1. MgO (Fm-3m), Zr on Mg's site, net spin 0 μB at charge +2 and 1 μB at charge +1: r2SCAN (remark: such values missed their lab check) relaxation energy (charge +2, from the geometry of charge +1) 1.25 eV, Huang Rhys factor (charge +2, from the geometry of charge +1) 15, effective phonon energy (charge +2, along the +2/+1 configuration coordinate) 78 meV, relaxation energy (charge +1, from the geometry of charge +2) 1.24 eV, Huang Rhys factor (charge +1, from the geometry of charge +2) 15, effective phonon energy (charge +1, along the +2/+1 configuration coordinate) 76 meV
2. bare Cu(100) slab, Cl atom (in ClH2Si; bonded to Si) of the adsorbed product of the step SiH2Cl2 → SiH2Cl* + Cl*, adsorbate coverage of 0.99 per nm²: RPBE ΔSCF on r2SCAN+rVV10 geometries (remark: its lab check passed, but had no case like this; the product may have lower forms) core-level Cl 2p3/2 binding energy (from the Fermi level, calibrated to one measured line) 199.03 eV
3. amorphous Ga-Zn-O with Ga:Zn = 2:1, Ga atom (bonded to 4 O; 3.48 Å from the defect) at interstitial H (charge -1; as H on metal; nearest metals Zn at 1.7 Å, Ga at 1.7 Å, Ga at 2.8 Å, Ga at 3.0 Å and Ga at 3.4 Å): r2SCAN (remark: such values missed their lab check; a learned potential made the glass; usually not the lowest form at this charge) quadrupole coupling C_Q of ⁷¹Ga -17.5 MHz, field-gradient asymmetry η 0.40
4. a-SiO2 surface at a coverage of 4.1 OH/nm², band of the antisymmetric C-H stretch of CH3 bonded to C (2 modes per cell) at the reacting site before the step O-H* + O-Si(nPr)Cl2* → (O)2Si(nPr)Cl* + HCl (earlier: Si(nPr)Cl3 binds at O-H and loses Cl as HCl), simulation cell of 1.5 nm²: r2SCAN+rVV10 (remark: one small patch, and a learned potential made the glass) mean length of the stretching bonds 1.093 Å, Cartesian force constant between the bond's two atoms (along the bond) 29.8 eV/Å²
5. trigonal Al3Ni2 (P-3m1, No. 164), suspended 0.85 nm diameter [2-1-10]-oriented nanowire, 17 atoms per unit cell, composition Al10Ni7: r2SCAN share of the bulk's bonds lost in the ideal cut (bonds of up to 2.91 Å) 28 %, share of undercoordinated atoms in the ideal cut 82 %
6. cubic BN (F-43m, No. 216), Ti_B defect, μ_tot(q = 0) = 1 μB, μ_tot(q = -1) = 2 μB: HSE06 transition level above valence band (0/-1) 5.42 eV, transition level below conduction band (0/-1) 0.37 eV
7. zinc-blende InP (F-43m), Be on In's site next to Se on P's site, charge 0, atom: In with 3 P at 2.54 to 2.55 Å and 1 Se at 2.71 Å, 2.7 Å from the defect: HSE06 ΔSCF on r2SCAN geometries (remark: such values missed their lab check, which had only other elements; one k-point can split like atoms by about 0.3 eV) core-level In 3d binding-energy shift (relative to the perfect crystal) 0.29 eV
8. MoI4(a) → MoI3(a) + I(a) on the Mo(110) surface with a preadsorbed boron density of 23.2 atoms/nm², A = 1.12 nm²: rev-vdW-DF2 (remark: this method missed its lab check on clean surfaces' barriers; the saddle is mainly another motion than the bond's breaking) activation barrier from the adsorbed reactant 0.06 eV, energy of the transition state relative to the gas-phase reactant -4.23 eV
9. atomic hydrogen (one atom) on free-standing pristine ML 1H-WS2, at the transition state for permeation: HSE06-D3(BJ) on r2SCAN+rVV10 geometries (remark: bonds of the sheet break open) net spin moment 1 μB, calculated gap between the filled and empty levels at Γ (in a periodic sheet of 81 atoms) 1.02 eV
10. amorphous InGaZnO4 generated with a cooling rate of 3 K/ps, O atom (neighbours Ga at 1.93 Å (which has 5 O), Ga at 1.99 Å (5 O), In at 2.26 Å (6 O), In at 2.27 Å (6 O); 1.67 Å from the defect) at an O vacancy (charge +2; the missing O was bonded to 3 Ga; nearest metals Ga at 1.6 Å, Ga at 2.1 Å, Ga at 2.7 Å, Ga at 2.7 Å and In at 3.2 Å): LAK ΔSCF on r2SCAN geometries (remark: not checked against measurements; a learned potential made the glass; includes a lasting rearrangement of the glass; without the cell's charged background, about 0.2 eV higher per unit of positive charge) core-level O 1s binding-energy shift (relative to its element's mean in the defect-free film) 0.01 eV
11. tetragonal (P4mm) PbZr0.5Ti0.5O3(001) sandwiched between short-circuited Ni(001) electrodes, 17 cation planes thick, ending in PbO, ordered alloy, fcc Ni strained to fit the film, single domain, planes counted from the interface that the polarization points away from: r2SCAN+rVV10 (remark: not checked against measurements; an interface reacted) density of states at the Fermi level in cation plane 1 0.088 per eV per cation, density of states at the Fermi level in cation plane 2 0.022 per eV per cation, density of states at the Fermi level in cation plane 3 0.0026 per eV per cation, density of states at the Fermi level in cation plane 4 0.00049 per eV per cation, density of states at the Fermi level in cation plane 5 9.6e-05 per eV per cation, density of states at the Fermi level in cation plane 6 1.3e-05 per eV per cation
12. amorphous phase of In-Ga-Zn-O with 2:3:1 cation stoichiometry, O atom (bonded to 1 In and 2 Ga; 2.82 Å from the defect) at an O vacancy (charge +2; the missing O was bonded to 2 In and 2 Ga; nearest metals Ga at 2.1 Å, In at 2.3 Å, Ga at 2.4 Å, In at 2.7 Å and Ga at 3.3 Å): HSE06 on r2SCAN geometries (remark: such values missed their lab check; a learned potential made the glass) quadrupole coupling C_Q of ¹⁷O -5.17 MHz
13. ordered Hf0.5Zr0.5O2 (Pc, No. 7), Ti_Hf–Sc_Hf pair, polar orthorhombic phase, Hf and Zr in alternate (001) planes, charge 0, spin 1/2, about C1 symmetry, nucleus: Ti with 7 O at 1.86 to 2.34 Å, part of the defect, 2.16 Å from the atom with the most spin: PBEsol on HSE06 geometries (remark: a lower, rearranged state exists) net spin on the atom (in its Voronoi cell) -0.023 electrons
14. AlN(10-10), with one F on each top Al and one H on each top N, Cl atom (in BCl2; bonded to B; one of 2 alike) of reacted BCl3 (split into BCl2F (with F from the slab, with no bond to the surface) and Cl (on Al)), adsorbate coverage of 1.08 per nm²: PBEsol ΔSCF on r2SCAN+rVV10 geometries (remark: not checked against measurements; other products may be lower) core-level Cl 2p3/2 binding-energy shift (relative to Cl bonded to B in gaseous BCl3) -0.53 eV
15. single W adatom on C-covered Rh(111) (θ_C = 0.25 ML): r2SCAN+rVV10 (remark: not checked against measurements; the adatom is metastable, as it's lower once it enters or rearranges the surface; it may sink or react before it hops; the program warned about an electronic state; the slab's magnetism may be an artefact; the added element's arrangement is assumed) hopping diffusion barrier in the easiest direction 1.230 eV
16. reaction Co(iPr-amd)2(g) + 12 HCOOH(g) → Co(s) + 4 HCN(g) + 24 CO(g) + 27 H2(g), iPr-amd: N,N'-diisopropylacetamidinate: optB88-vdW//rev-vdW-DF2 (remark: this method missed its lab check, putting depositions too far uphill) electronic reaction energy 37.79 eV, reaction free energy with each gas at 1 bar (200 °C) 2.85 eV, reaction free energy with each gas at 1 bar (300 °C) -2.96 eV, reaction free energy with each gas at 1 bar (400 °C) -8.80 eV
17. Si(110) surface with all other sites capped by H, band of the Ge-Cl stretch of Cl bonded to Ge (one mode per cell) at the reacting site before the step Cl* + H* → HCl(g) (at two top atoms that face each other across a trough (Ge-Cl and Ge-H)), simulation cell of 1.3 nm²: PBEsol (remark: not checked against measurements) infrared intensity (per cell, field normal to the surface) 9.4 km/mol
18. cubic GaSb (F-43m, No. 216), (111)[11-2] shear at a constant hydrostatic pressure of 8 GPa, other stress components relaxed, stress and strain relative to the hydrostatic state: PBEsol true shear stress (at 21% shear strain) 2.26 GPa
19. interstitial W in organosilicate glass (SiCOH) with a methyl-to-Si ratio of 1, charge state +1, averaged over the lowest-energy site in each cell: r2SCAN (remark: this method missed its lab check; the glass is a bond-switching model) distance from W to its nearest atom 1.68 Å
20. diamond (C), Co_C defect, charge -2, spin 3/2, about Td symmetry, nucleus: C with 3 C at 1.49 Å and 1 Co at 1.78 Å, 1.78 Å from the atom with the most spin, mean of 4 alike: PBEsol on HSE06 geometries isotropic ¹³C hyperfine coupling a -2.68 MHz, axial ¹³C hyperfine coupling b (A∥ = a + 2b) 6.86 MHz, net spin on the atom (in its Voronoi cell) 0.164 electrons
21. cubic AlRu (Pm-3m, No. 221), Hf_Al defect, Δμ_i ≤ 0 and vacancy E_f ≥ 0 as the only bounds on the rich limits, no limits from other compounds: PBEsol on r2SCAN geometries (remark: not checked against measurements) solution energy (Ru-rich, Hf from bulk Hf) -1.53 eV, solution energy (Al-rich, Hf from bulk Hf) -0.27 eV
22. fcc-Al(111)/B20-CoSi(001) interface, written bottom/top, 15:5 surface unit cells matched, mismatch strain up to 3%, each crystal twisted by 3° from the previous one (close-packed rows): LAK + Landauer transport (remark: the same calculation in r2SCAN missed its lab check on sharp joins of pure metals; an idealized interface; sensitive to the cell, as the crystal has few channels) specific resistance 22.0 fΩ m², mean electron reflection probability (incident from the lower Al) 97.6 %, mean electron reflection probability (incident from the upper CoSi) 49.2 %, Landauer conductance per area 0.03344 ×10¹⁵ S/m²
23. bare bixbyite Y2O3(111), surface O atom (bonded to H and 3 Y; 0.2 Å above the adsorbate-free surface's top heavy atom) beside reacted HCl (split into Cl (on Y) and H (on O)), coverage 0.52 per nm²: PBEsol ΔSCF on r2SCAN+rVV10 geometries (remark: its lab check passed, but had no case like this; other products may be lower) core-level O 1s binding energy (from the vacuum level of the adsorbate-free surface, calibrated to one measured line) 536.50 eV, core-level O 1s binding-energy shift (relative to the substrate's own line) 2.45 eV
24. electron-impact ion-pair formation from gas-phase Mn(CF3)(CO)4 producing Mn(CF3)(CO)3⁻ and CO⁺: B2GP-PLYP-D3(BJ)//ωB97X-D3(BJ) (remark: not checked against measurements; the double hybrid and the other functionals disagree; spin-contaminated) thermochemical threshold energy at 0 K 14.25 eV